Computed values

* ZnHfN₂ in I4̄2d, (110) slab, 8.3 Å slab: GGA-PBEsol surface formation energy 1.78 J/m2
* Ni₂ZrGe₂ in P4/nmm, (100) slab, 3.8 Å slab: r2SCAN+rVV10 surface formation energy 1.70 J/m2
* cubic Rb₃Bi, (110) slab, 12.6 Å slab: r2SCAN+SOC (remark: doubtful: it includes the strain energy of another functional's geometry) surface formation energy 0.20 J/m2
* V₂MoPd in P4/mmm, (110) slab, 4.3 Å slab: GGA-PBEsol surface formation energy 2.38 J/m2